{"formula": "orthorhombic YMg2Pt", "sg": "Cmcm", "xc": "r2SCAN", "reflectance (450 nm) [%]": 55, "reflectance (550 nm) [%]": 61, "reflectance (633 nm) [%]": 62, "reflectance (650 nm) [%]": 61}
{"formula": "SrCaAg", "sg": "Pnma", "xc": "r2SCAN", "permittivity at 633 nm (ε1)": -11, "permittivity at 633 nm (ε2)": 7.2}
{"formula": "pyrochlore dysprosium ruthenate", "xc": "HSE06", "remark": "4f levels left out", "calculated least direct gap [eV]": 1.77}
{"formula": "MgGa2I8", "sg": "C2/m", "xc": "HSE06", "calculated least direct gap [eV]": 2.87, "calculated band gap with spin-orbit coupling [eV]": 2.45, "calculated least direct gap with spin-orbit coupling [eV]": 2.57}
{"formula": "orthorhombic SrSc2Te4", "sg": "Cmcm", "xc": "r2SCAN+rVV10", "elastic constant (C11) [GPa]": 91.1, "elastic constant (C12) [GPa]": 34.0, "elastic constant (C13) [GPa]": 29.6, "elastic constant (C22) [GPa]": 73.6, "elastic constant (C23) [GPa]": 37.4, "elastic constant (C33) [GPa]": 78.4}
{"formula": "Cu3Ti2Nb2O12", "sg": "C2/m", "xc": "HSE06", "sizes of the largest moments within atomic spheres (Cu) [μB]": 0.74}
{"formula": "orthorhombic Y2(CN2)NI", "sg": "Cmmm", "xc": "r2SCAN", "electron density of states mass [m_e]": 0.72, "effective density of conduction states at 300 K [per cm³]": 1.5e+19, "distance to the next conduction band [eV]": 1.13, "hole mass [m_e]": 1.5, "hole density of states mass [m_e]": 1.8, "effective density of valence states at 300 K [per cm³]": 6.3e+19}
{"formula": "monoclinic Pd2Pt2Sn", "sg": "C2/m", "xc": "r2SCAN", "electrons per atom (filled shells, Pd 4d)": 9.3, "band centre from the Fermi level (filled shells, Pd 4d) [eV]": -2.88, "electrons per atom (filled shells, Pt 5d)": 9.1, "band centre from the Fermi level (filled shells, Pt 5d) [eV]": -3.12, "electrons per atom (filled shells, Sn 5s)": 1.3, "band centre from the Fermi level (filled shells, Sn 5s) [eV]": -8.67}